Computed values

## reaction Rh(EtCp)(CO)2* + O* → Rh(CO)2* + cyclo[C(CH2CH3)(O)CHCHCHCH]* on Rh(111) precovered with 7.6 O per nm², slab area 1.57 × 10⁻¹⁴ cm² per cell
optB88-vdW//rev-vdW-DF2 results
remark: the same calculation in rev-vdW-DF2 missed its lab check on clean surfaces' barriers; the layer rearranges into a higher form than its reference, and a lower one may exist; the layer has a lower arrangement that the search missed; the barrier may be too high, as the path starts above the reactants' lowest state; the search may have missed a lower arrangement of the layer; the path may rise further; the barrier may be too low, as DFT didn't follow the whole path; a lower path may have been missed; only an estimate, as no saddle converged
activation energy relative to the separately adsorbed reactants: 2.96 eV

## the reaction Al(CH3)2Cl* + ZrI4* → Al(CH3)2ClI* + ZrI3* on Al-terminated D023-ZrAl3(110)
r2SCAN+rVV10//rev-vdW-DF2 results
remark: the same calculation in rev-vdW-DF2 missed its lab check; only an estimate, as no saddle converged
activation energy relative to the separately adsorbed reactants: 1.22 eV

## reaction Zr(MeCp)2* + H* → Zr(MeCp)* + MeCpH* on Si-terminated ZrSi2(021) (axes c < a < b), MeCpH: 1-methylcyclopentadiene
optB88-vdW//rev-vdW-DF2 results
remark: the same calculation in rev-vdW-DF2 missed its lab check; the saddle is only one stage's, and another may be higher; DFT didn't follow the whole path
activation energy relative to the separately adsorbed reactants: 2.17 eV

## MoBr₄* + SiH₃* → MoBr₃* + SiH₃Br* on the Mo/Si-terminated tetragonal MoSi₂(110) surface
RPBE//rev-vdW-DF2 results
activation energy relative to the separately adsorbed reactants: 0.70 eV

## the reaction TaI5* + H* → TaI4* + HI* on Si-terminated TaSi2(10-12) precovered with 13.8 H per nm², 1.53 nm² cell
optB88-vdW//rev-vdW-DF2 results
remark: the same calculation in rev-vdW-DF2 missed its lab check on clean surfaces' barriers; the surface itself rearranges; the layer rearranges into a higher form than its reference, and a lower one may exist; only an estimate, as no saddle converged
activation energy relative to the separately adsorbed reactants: 1.95 eV

## elementary step HfBr₄* + H* → HfBr₃* + HBr* on Hf/N-terminated HfN(100)
rev-vdW-DF2 results
remark: this method missed its lab check; freeing the products takes more than this barrier; a reactant or product has no intact minimum
activation energy relative to the separately adsorbed reactants: 3.23 eV

## reaction HI* + O* → OH* + I* on Al/Cu-terminated θ-CuAl2(101)
optB88-vdW//rev-vdW-DF2 results
remark: the same calculation in rev-vdW-DF2 missed its lab check
activation energy relative to the separately adsorbed reactants: 0.14 eV

## reaction WH2Cp2* + O* → WH2(cyclo[CCHCHCHCH])(Cp)* + OH* on W(110)
rev-vdW-DF2 results
remark: this method missed its lab check; an adsorbate's ring lies on the surface, and has nearly left its metal
activation energy relative to the separately adsorbed reactants: 1.52 eV

## reaction Ru(CH2CHCHCH2)(PhEt)* + O* → Ru(CH2CHCCH2)(PhEt)* + OH* on Ru(10-15) precovered with 5.9 O per nm², 1.69 nm² cell, PhEt: ethylbenzene
RPBE//rev-vdW-DF2 results
remark: the layer rearranges into a higher form than its reference, and a lower one may exist; the search may have missed a lower arrangement of the layer
activation energy relative to the separately adsorbed reactants: 1.89 eV

## reaction Ir(EtCp)(cod)* + H* → Ir(cod)* + EtCpH* on Ir(211), EtCpH: 1-ethylcyclopentadiene, cod: 1,5-cyclooctadiene
RPBE//rev-vdW-DF2 results
remark: an adsorbate's ring lies on the surface, and has nearly left its metal; the saddle is only one stage's, and another may be higher; the barrier may be far too high, as the path may not begin at the reactant's lowest pose; DFT didn't follow the whole path
activation energy relative to the separately adsorbed reactants: 1.43 eV

## reaction Co(tmeda)Cl* + Al(C2H5)3Cl* → Co(tmeda)(C2H5)Cl* + Al(C2H5)2Cl* on Al/Co-terminated CoAl(110), tmeda: tetramethylethylenediamine
RPBE//rev-vdW-DF2 results
remark: the program warned about an electronic state; only an estimate, as no saddle converged
activation energy relative to the separately adsorbed reactants: 2.15 eV

## step in which adsorbed CH₂C(O)CCHCHC and adsorbed O react to give adsorbed CHC(O)CCHCHC and adsorbed OH on Pt(111)
RPBE//rev-vdW-DF2 results
activation energy relative to the separately adsorbed reactants: 1.10 eV

## surface reaction AlH₃F(ads) + RuF₄(ads) → RuHF₄(ads) + AlH₂F(ads) on Al/Ru-terminated RuAl(110)
r2SCAN+rVV10//rev-vdW-DF2 results
remark: the same calculation in rev-vdW-DF2 missed its lab check; the energy of spin polarization is rev-vdW-DF2's; the path may rise further; only an estimate, as no saddle converged; the slab's lower magnetic state isn't used; further bonds break past the saddle; the top lies below the separated reactants or products
activation energy relative to the separately adsorbed reactants: -0.01 eV

## reaction Mo(CH2CHCH2)Cp(CO)2* + O* → Mo(cyclo[CCHCHCHCH])(CH2CHCH2)(CO)2* + OH* on Mo(110) precovered with 4.6 O per nm², slab area 1.75 × 10⁻¹⁴ cm² per cell
r2SCAN+rVV10//rev-vdW-DF2 results
remark: the same calculation in rev-vdW-DF2 missed its lab check on clean surfaces' barriers; the barrier may be too high, as the path starts above the reactants' lowest state
activation energy relative to the separately adsorbed reactants: 2.23 eV

## Al(CH₃)₂Cl₂* + Cu* → Al(CH₃)Cl₂* + Cu(CH₃)* on η2-CuAl(001) (axes b < c < a) with mixed Al/Cu termination
rev-vdW-DF2 results
remark: this method missed its lab check; the saddle is only one stage's, and another may be higher; DFT didn't follow the whole path
activation energy relative to the separately adsorbed reactants: 0.72 eV

## step in which adsorbed NiCl₂ and adsorbed H react to give adsorbed NiCl and adsorbed HCl on Ni(111)
optB88-vdW//rev-vdW-DF2 results
remark: the same calculation in rev-vdW-DF2 missed its lab check; the saddle is only one stage's, and another may be higher; DFT didn't follow the whole path
activation energy relative to the separately adsorbed reactants: 1.78 eV